DFT-r2SCAN run on LaN2OTa (Fmmm), uniaxial strain ∥ [100]: -1.5% finished: cell volume per atom = 13.0 A^3/atom
DFT (LDA) run on CrPt6Sn (P4/mmm), fixed CrRh6Sn cell finished: net spin moment = 0.34 Bohr magnetons per atom